With HISS, we obtain for missing O atom near the interface of amorphous Al2O3 with amorphous SiO2 (5.4 Å deep in the a-Al2O3 layer measured from interface 2, bonded to 2 Al) (remark: one site in one model; a nearby site is lower; a lower state of another sort isn't counted; includes a wider rearrangement of the stack; not converged with the cell's size; a lower structure may be missing; the same calculation in HSE06 missed its lab check) a (+2/0) charge transition level above the VBM of amorphous Al2O3 of 5.05 eV.